Calculated properties

## amorphous In-Ga-Zn oxide (In:Ga:Zn = 2:1:3), O atom (bonded to 2 In and 2 Zn; 2.98 Å from the defect) at an O vacancy holding one H (charge +1; as H on metal; the missing O was bonded to 4 In; nearest metals In at 2.1 Å, In at 2.2 Å, In at 2.4 Å, In at 2.7 Å and Zn at 3.0 Å)
HSE06 on r2SCAN geometries results
remark: such values missed their lab check; a learned potential made the glass
¹⁷O NMR quadrupolar coupling parameter C_Q: 3.07 MHz

## amorphous indium gallium zinc oxide with an atomic ratio of In:Ga:Zn = 1:4:1, O atom (bonded to 3 Ga and 1 Zn; 2.90 Å from the defect) at interstitial H (charge -1; as a hydroxyl; nearest metals Ga at 2.4 Å, Ga at 2.5 Å, Ga at 2.6 Å, Ga at 3.0 Å and In at 3.1 Å)
HSE06 on r2SCAN geometries results
remark: such values missed their lab check; a learned potential made the glass; metals trap two of the electrons, and in HSE06 such forms are almost never as stable as charge +1
¹⁷O NMR quadrupolar coupling parameter C_Q: 3.85 MHz

## amorphous indium gallium zinc oxide with an atomic ratio of In:Ga:Zn = 5:1:6, O atom (bonded to 3 In and 1 Zn; 2.93 Å from the defect) at an O vacancy (charge +2; the missing O was bonded to 3 In; nearest metals In at 2.1 Å, In at 2.3 Å, In at 2.4 Å, In at 3.0 Å and In at 3.2 Å)
r2SCAN meta-GGA results
remark: such values missed their lab check; a learned potential made the glass
¹⁷O NMR quadrupolar coupling parameter C_Q: -2.09 MHz
asymmetry parameter η of the electric field gradient tensor: 0.58

## amorphous ternary oxide containing gallium and zinc in a mole ratio of 1 to 1, O atom (bonded to 2 Ga and 2 Zn; to 2 Ga and 1 Zn without the defect; 3.15 Å from the defect) at an O vacancy holding two H (charge +2; as one H on metal and a hydroxyl; the missing O was bonded to 2 Ga and 1 Zn; nearest metals Ga at 1.9 Å, Ga at 1.9 Å, Ga at 3.5 Å, Zn at 3.8 Å and Ga at 3.8 Å)
r2SCAN meta-GGA results
remark: such values missed their lab check; a learned potential made the glass; includes a lasting rearrangement of the glass
¹⁷O NMR quadrupolar coupling parameter C_Q: 4.58 MHz
asymmetry parameter η of the electric field gradient tensor: 0.24

## amorphous indium gallium zinc oxide with an atomic ratio of In:Ga:Zn = 2:3:1, O atom (bonded to 1 In, 2 Ga and 1 Zn at 1.85 to 2.22 Å), defect-free, quenched sample 7
LAK on r2SCAN geometries results
remark: such values missed their lab check; a learned potential made the glass
¹⁷O NMR quadrupolar coupling parameter C_Q: 2.39 MHz

## amorphous indium gallium zinc oxide with an atomic ratio of In:Ga:Zn = 3:2:1, O atom (neighbours Ga at 1.81 Å (which has 4 O), In at 2.07 Å (5 O), In at 2.13 Å (6 O); 3.73 Å from the defect) at an O vacancy (charge 0; the missing O was bonded to 2 In, 1 Ga and 1 Zn; nearest metals Ga at 1.5 Å, In at 2.1 Å, In at 2.6 Å, Zn at 2.9 Å and Zn at 3.0 Å)
HSE06 on r2SCAN geometries results
remark: such values missed their lab check; a learned potential made the glass
¹⁷O NMR quadrupolar coupling parameter C_Q: 5.65 MHz
asymmetry parameter η of the electric field gradient tensor: 0.43

## amorphous Ga-Zn oxide (Ga:Zn = 5:1), O atom (of a hydroxyl; neighbours Ga at 1.93 Å (which has 5 O), Ga at 2.11 Å (4 O); H at 0.968 Å; 0.97 Å from the defect) at interstitial H (charge -1; as a hydroxyl; nearest metals Ga at 2.4 Å, Ga at 2.6 Å, Zn at 2.7 Å, Ga at 3.0 Å and Ga at 3.2 Å)
LAK on r2SCAN geometries results
remark: such values missed their lab check; a learned potential made the glass; metals trap two of the electrons; includes a lasting rearrangement of the glass
¹⁷O NMR quadrupolar coupling parameter C_Q: 7.60 MHz
asymmetry parameter η of the electric field gradient tensor: 0.83

## amorphous In-Ga-Zn oxide (In:Ga:Zn = 10:1:1), O atom (bonded to 4 In at 2.13 to 2.28 Å) (the higher in coupling of 2 such), defect-free, quenched sample 6
r2SCAN with semicore states results
remark: such values missed their lab check; a learned potential made the glass
¹⁷O NMR quadrupolar coupling parameter C_Q: 1.41 MHz

## amorphous ternary oxide containing indium and zinc in a mole ratio of 5 to 1, O atom (bonded to 1 In and 2 Zn at 1.92 to 2.04 Å), defect-free, quenched sample 7
LAK on r2SCAN geometries results
remark: such values missed their lab check; a learned potential made the glass
¹⁷O NMR quadrupolar coupling parameter C_Q: -2.60 MHz

## amorphous ternary oxide containing gallium and zinc in a mole ratio of 2 to 1, O atom (bonded to 3 Ga at 1.87 to 1.92 Å) (the higher in coupling of 2 such), defect-free, quenched sample 7
r2SCAN with semicore states results
remark: such values missed their lab check; a learned potential made the glass
¹⁷O NMR quadrupolar coupling parameter C_Q: 5.95 MHz

## amorphous ternary oxide containing indium and gallium in a mole ratio of 2 to 1, O atom (bonded to 2 In and 1 Ga; 3.23 Å from the defect) at interstitial H (charge +1; as a hydroxyl; nearest metals In at 2.5 Å, In at 2.5 Å, In at 2.8 Å, In at 3.0 Å and In at 3.1 Å)
LAK on r2SCAN geometries results
remark: such values missed their lab check; a learned potential made the glass
¹⁷O NMR quadrupolar coupling parameter C_Q: 3.45 MHz

## amorphous ternary oxide containing gallium and zinc in a mole ratio of 1 to 2, O atom (bonded to 2 Ga and 2 Zn; 2.47 Å from the defect) at an O vacancy holding one H (charge +1; as H on metal; the missing O was bonded to 1 Ga and 3 Zn; nearest metals Ga at 1.8 Å, Zn at 2.3 Å, Zn at 2.4 Å, Zn at 2.5 Å and Zn at 3.6 Å)
HSE06 on r2SCAN geometries results
remark: such values missed their lab check; a learned potential made the glass
¹⁷O NMR quadrupolar coupling parameter C_Q: -2.30 MHz

## amorphous-phase Ga2O3, O atom (bonded to 3 Ga; 2.80 Å from the defect) at interstitial H (charge -1; as H on metal; nearest metals Ga at 1.6 Å, Ga at 1.8 Å, Ga at 2.8 Å, Ga at 2.8 Å and Ga at 3.0 Å)
LAK on r2SCAN geometries results
remark: such values missed their lab check; a learned potential made the glass; usually not the lowest form at this charge; includes a lasting rearrangement of the glass
¹⁷O NMR quadrupolar coupling parameter C_Q: 4.57 MHz

## amorphous In-Ga-Zn oxide (In:Ga:Zn = 1:3:6), O atom (bonded to 2 Ga and 1 Zn; 2.77 Å from the defect) at an O vacancy holding one H (charge -1; as H on metal; the missing O was bonded to 4 Zn; nearest metals Zn at 1.6 Å, Zn at 1.8 Å, Zn at 1.8 Å, Zn at 2.3 Å and Zn at 3.1 Å)
LAK on r2SCAN geometries results
remark: such values missed their lab check; a learned potential made the glass; metals trap two of the electrons, and in HSE06 such forms are almost never as stable as charge +1
¹⁷O NMR quadrupolar coupling parameter C_Q: 5.03 MHz

## amorphous ternary oxide containing indium and gallium in a mole ratio of 1 to 5, O atom (bonded to 1 In and 2 Ga; 3.16 Å from the defect) at interstitial H (charge +1; as a hydroxyl; nearest metals Ga at 2.4 Å, Ga at 2.5 Å, Ga at 2.6 Å, Ga at 2.8 Å and Ga at 3.1 Å)
LAK on r2SCAN geometries results
remark: such values missed their lab check; a learned potential made the glass; includes a lasting rearrangement of the glass
¹⁷O NMR quadrupolar coupling parameter C_Q: 5.95 MHz

## amorphous ternary oxide containing indium and zinc in a mole ratio of 2 to 1, O atom (bonded to 4 In; 3.17 Å from the defect) at interstitial H (charge +1; as a hydroxyl; nearest metals In at 2.6 Å, In at 2.7 Å, In at 2.8 Å, In at 2.9 Å and In at 3.0 Å)
LAK on r2SCAN geometries results
remark: such values missed their lab check; a learned potential made the glass
¹⁷O NMR quadrupolar coupling parameter C_Q: -2.18 MHz

## non-crystalline InGaZnO4 formed by cooling at 3 kelvin per picosecond, O atom (neighbours Ga at 1.86 Å (which has 4 O), Ga at 1.98 Å (6 O), In at 2.19 Å (6 O); 2.5 Å from the defect) at interstitial H (charge -1; as H on metal; nearest metals In at 1.8 Å, Zn at 2.5 Å, Ga at 2.9 Å, In at 3.1 Å and Ga at 3.1 Å)
LAK on r2SCAN geometries results
remark: such values missed their lab check; a learned potential made the glass; usually not the lowest form at this charge; includes a lasting rearrangement of the glass
¹⁷O NMR quadrupolar coupling parameter C_Q: 5.16 MHz
asymmetry parameter η of the electric field gradient tensor: 0.42

## amorphous indium gallium zinc oxide with an atomic ratio of In:Ga:Zn = 3:1:1, O atom (bonded to 1 In, 1 Ga and 2 Zn; 2.99 Å from the defect) at an O vacancy with one H 3.6 Å away (charge -1; as H on metal; the missing O was bonded to 2 In and 1 Zn; the metals nearest to the vacant site are In at 1.6 Å, In at 2.1 Å, In at 2.2 Å, Zn at 2.6 Å and Zn at 3.1 Å)
LAK on r2SCAN geometries results
remark: such values missed their lab check; a learned potential made the glass; it may ionize in a larger cell; metals trap two of the electrons, and in HSE06 such forms are almost never as stable as charge +1
¹⁷O NMR quadrupolar coupling parameter C_Q: 1.52 MHz

## amorphous Ga-Zn oxide (Ga:Zn = 1:5), O atom (bonded to 1 Ga and 3 Zn; 3.39 Å from the defect) at interstitial H (charge +1; as a hydroxyl; nearest metals Zn at 2.4 Å, Zn at 2.6 Å, Zn at 3.1 Å, Ga at 3.1 Å and Zn at 3.1 Å)
r2SCAN meta-GGA results
remark: such values missed their lab check; a learned potential made the glass; the sign means little, as η is near 1
¹⁷O NMR quadrupolar coupling parameter C_Q: 3.18 MHz
asymmetry parameter η of the electric field gradient tensor: 0.92

## amorphous In-Ga oxide (In:Ga = 1:2), O atom (bonded to 3 Ga; 3.00 Å from the defect) at an O vacancy holding two H (charge 0; as two H on metals; the missing O was bonded to 3 Ga; nearest metals Ga at 1.9 Å, Ga at 2.3 Å, Ga at 2.7 Å, Ga at 3.0 Å and Ga at 3.3 Å)
r2SCAN meta-GGA results
remark: such values missed their lab check; a learned potential made the glass; includes a lasting rearrangement of the glass
¹⁷O NMR quadrupolar coupling parameter C_Q: 5.83 MHz
asymmetry parameter η of the electric field gradient tensor: 0.70

## amorphous ternary oxide containing indium and zinc in a mole ratio of 1 to 1, O atom (bonded to 3 In and 1 Zn; 2.93 Å from the defect) at interstitial H (charge -1; as H on metal; nearest metals Zn at 1.6 Å, In at 1.9 Å, Zn at 2.2 Å, In at 3.2 Å and In at 3.2 Å)
r2SCAN meta-GGA results
remark: such values missed their lab check; a learned potential made the glass; usually not the lowest form at this charge
¹⁷O NMR quadrupolar coupling parameter C_Q: 2.41 MHz
asymmetry parameter η of the electric field gradient tensor: 0.69

## amorphous indium gallium zinc oxide with an atomic ratio of In:Ga:Zn = 1:1:2, O atom (bonded to 1 In and 3 Zn; 3.68 Å from the defect) at an O vacancy with one H 2.1 Å away (charge -1; as H on metal; the missing O was bonded to 2 Ga and 1 Zn; the metals nearest to the vacant site are Ga at 1.4 Å, Ga at 1.4 Å, Zn at 2.1 Å, In at 3.1 Å and Zn at 3.1 Å)
LAK on r2SCAN geometries results
remark: such values missed their lab check; a learned potential made the glass; metals trap two of the electrons, and in HSE06 such forms are almost never as stable as charge +1
¹⁷O NMR quadrupolar coupling parameter C_Q: -3.01 MHz

## amorphous ternary oxide containing indium and gallium in a mole ratio of 3 to 1, O atom (bonded to 3 In and 1 Ga; to 2 In and 1 Ga without the defect; 2.95 Å from the defect) at an O vacancy holding one H (charge -1; as H on metal; the missing O was bonded to 3 In and 1 Ga; nearest metals Ga at 1.7 Å, In at 1.9 Å, In at 2.4 Å, In at 2.5 Å and In at 3.6 Å)
HSE06 on r2SCAN geometries results
remark: such values missed their lab check; a learned potential made the glass; it may ionize in a larger cell; metals trap two of the electrons, and in HSE06 such forms are almost never as stable as charge +1; the sign means little, as η is near 1
¹⁷O NMR quadrupolar coupling parameter C_Q: -3.94 MHz

## amorphous ternary oxide containing indium and zinc in a mole ratio of 1 to 2, O atom (of a hydroxyl; neighbours Zn at 1.92 Å (which has 4 O), Zn at 2.02 Å (4 O), In at 2.34 Å (6 O); H at 1.031 Å; 1.03 Å from the defect) at interstitial H (charge +1; as a hydroxyl; nearest metals Zn at 2.3 Å, Zn at 2.4 Å, Zn at 2.5 Å, In at 2.6 Å and Zn at 2.7 Å)
LAK on r2SCAN geometries results
remark: such values missed their lab check; a learned potential made the glass; includes a lasting rearrangement of the glass
¹⁷O NMR quadrupolar coupling parameter C_Q: -2.67 MHz
asymmetry parameter η of the electric field gradient tensor: 0.48

## amorphous indium gallium zinc oxide with an atomic ratio of In:Ga:Zn = 1:2:1, O atom (bonded to 1 In and 2 Ga; 3.07 Å from the defect) at interstitial H (charge -1; as H on metal; nearest metals Ga at 1.6 Å, Ga at 1.8 Å, Ga at 2.8 Å, In at 3.0 Å and Ga at 3.2 Å)
HSE06 on r2SCAN geometries results
remark: such values missed their lab check; a learned potential made the glass; usually not the lowest form at this charge
¹⁷O NMR quadrupolar coupling parameter C_Q: 4.21 MHz